- Eu6UO12 (#148): r²SCAN occupation n_5f per U atom 2.5, centre of gravity of the occupied U 5f states with respect to the top of the valence band -2.76 eV, occupation n_2p per O atom 4.7, centre of gravity of the occupied O 2p states with respect to the top of the valence band -2.62 eV
- Ni5Zn (Pmmn): r²SCAN saturation magnetisation μ_0M_s 0.46 T, spin polarization at E_F -68 %
- Zr2RuPtBi2 (#122): r²SCAN E_f -0.7 eV/atom
- Sr3Ga2Sn4 (#12): r²SCAN bulk elastic modulus 40 GPa